First-principles data

Compound & Space group & System & Functional & Remark & Result \\
\hline
SiH$_{2}$Cl$_{2}$* dissociation to SiH$_{2}$Cl* + Cl* on Si-terminated PtSi(011) (cell axes ordered b < a < c) & - & - & r2SCAN+rVV10//rev-vdW-DF2 & not checked against measurements & ΔE$_{r}$ (each adsorbed species calculated separately) -1.58 eV \\
the reaction cyclo[C(C(C)(CH2))CHCHC(CH2)CHCH]* → cyclo[C(C(C)(CH))CHCHC(CH2)CHCH]* + H* on Ru(0001) & - & - & rev-vdW-DF2 & not checked against measurements & ΔE$_{r}$ (each adsorbed species calculated separately) 0.15 eV \\
HF-promoted aqueous hydrolysis of SiH$_{3}$-Br at the Si-Br bond & - & with 3 extra explicit water molecules and 1 M etchant, via an associative route other than the lowest route identified & ωB97M-V/SMD//B3LYP-D4 & this method missed its lab check & largest free energy barrier at 25 °C measured from the reactants or any preceding minimum 42.8 kJ/mol \\
the reaction Ti(NH2)CpCl2* → TiCpCl2* + NH2* on N/Ti-terminated TiN(100) & - & - & optB88-vdW//rev-vdW-DF2 & this method puts whole depositions too far uphill & ΔE$_{r}$ (each adsorbed species calculated separately) 0.40 eV \\
gas-phase electron-impact dissociative ionization ZnHCl + e⁻ → H⁺ + ZnCl + 2e⁻ & - & - & ωB97M-V//ωB97X-D3(BJ) & not checked against measurements & thermodynamic threshold energy at 0 K 16.88 eV \\
(101) surface of α-cristobalite SiO$_{2}$ with a single-silanol density of 4.9 nm⁻² & - & N atom (in C6H18HfMgN3O; bonded to 2 C, Hf and Mg) of the adsorbed product of the step Mg-O-H* + Hf(NMe2)4 → Mg-O-Hf(NMe2)3* + HNMe2 (earlier: MgCp2 binds at O-H and loses Cp as CpH, then H2O replaces the grafted group's Cp with OH, releasing CpH), adsorbate coverage of 0.61 per nm² & r2SCAN ΔSCF on r2SCAN+rVV10 geometries & its lab check passed, but had no case like this; the product may have lower forms & N 1s binding energy (referenced to the vacuum level of the adsorbate-free surface, calibrated to one measured line) 403.93 eV \\
H-Ge(110) surface with each top Ge atom singly terminated & - & etch step (*Ge)(*GeH)2GeH + HCl(g) → (*Ge)(*GeH)2GeCl + H2(g) (HCl replacing H), A$_{cell}$ = 1.36 nm² & HSE06-D3(BJ)//r2SCAN+rVV10 with a CCSD(T) cluster correction & not checked against measurements; a state may be no true minimum & relative energy of the adsorbed product state (separated reactants = 0) -0.68 eV; desorption energy of the gas-phase product 0.03 eV \\
electron-impact fragmentation of SnF(OH) gas into the cation Sn(OH)⁺ and the atomic anion F⁻ & - & - & CCSD(T)//ωB97X-D3(BJ) & not checked against measurements & thermodynamic threshold energy at 0 K 8.72 eV \\
amorphous In-Ga-Zn oxide (In:Ga:Zn = 3:1:1) & - & H atom (neighbours Zn at 1.67 Å (which has 4 O), In at 1.94 Å (5 O); nearest O at 2.76 and 2.77 Å) at interstitial H (charge -1; as H on metal; nearest metals Zn at 1.7 Å, In at 1.9 Å, In at 3.0 Å, In at 3.3 Å and Ga at 3.4 Å) & r2SCAN & such values missed their lab check, which had only other elements; a learned potential made the glass; usually not the lowest form at this charge & nuclear quadrupole coupling constant C_Q of ²H 0.063 MHz; η$_{Q}$ 0.27 \\
clean (110) facet of W & - & methanesulfonic acid adsorbed, 10 Pa gas pressure, 1.13 nm² cell & transition-state theory on rev-vdW-DF2//r2SCAN+rVV10 & this method missed its lab check on desorption; a lower, reacted state exists & log10 θ$_{eq}$ of the intact molecule at 250 °C, neglecting reactions -3.4 \\
initially bare Ir(111), after adsorbing 5.2 Cl per nm² & - & reaction Cl(g) → Cl(surface), 0.76 nm² cell & r2SCAN+rVV10 & this method missed its lab check & avg. reaction energy, zero to current coverage -3.27 eV \\
amorphous ternary oxide containing indium and gallium in a mole ratio of 1 to 1 & - & O atom (bonded to 1 In and 2 Ga; 3.43 Å from the defect) at an O vacancy (charge 0; the missing O was bonded to 3 In and 1 Ga; nearest metals Ga at 1.7 Å, In at 2.0 Å, In at 2.5 Å, In at 2.7 Å and In at 3.2 Å) & LAK on r2SCAN geometries & such values missed their lab check; a learned potential made the glass; it may ionize in a larger cell & C_Q(¹⁷O) 4.58 MHz \\
the second transition state in the aqueous cleavage of the Si-O bond of Si(OH)3-OSO2OH (a cluster model of SiO2 in sulfuric acid) by H3PO4 & - & 3 further explicit waters, etchant at 1 mol/L, associative path; at this point: Si-O breaks and H transfer & B3LYP-D4/C-PCM & - & Si–O(leaving group) distance 1.922 Å; magnitude of the unstable-mode frequency 612 cm-1 \\
the 180° domain wall on (21-30) in wurtzite CdS & - & an IDB* with a kink every 2½ cells, whose step moves those kinks, at +3% biaxial strain across the polar axis & r2SCAN+rVV10 & - & avg. Cd bond length, mid-domain 2.562 Å; ⟨d(Cd)⟩ at the DW 2.567 Å; mean bond length of Cd at the moving wall's transition state 2.578 Å \\
amorphous In-Zn oxide (In:Zn = 1:1) & - & O atom (bonded to 3 In and 1 Zn; 3.42 Å from the defect) at an O vacancy (charge +2; the missing O was bonded to 4 In; nearest metals In at 2.1 Å, In at 2.3 Å, In at 2.3 Å, In at 2.6 Å and Zn at 3.0 Å) & HSE06 on r2SCAN geometries & such values missed their lab check; a learned potential made the glass & C_Q(¹⁷O) -2.33 MHz \\
cubic LuNi$_{4}$Sn & F-43m, No. 216 & after r2SCAN structural relaxation & r2SCAN + Boltzmann transport with a constant mean free path & not checked against measurements & orbital MR (B ⊥ I, Bλ = 100 T nm, three-axis average) 2.3 %; orbital MR (B ⊥ I, Bλ = 1000 T nm, three-axis average) 44 %; longitudinal Lorentz-force magnetoresistance Δρ/ρ$_{0}$ (three-axis mean, B × mean free path = 100 T nm) 1.2 %; longitudinal Lorentz-force magnetoresistance Δρ/ρ$_{0}$ (three-axis mean, B × mean free path = 1000 T nm) 19 % \\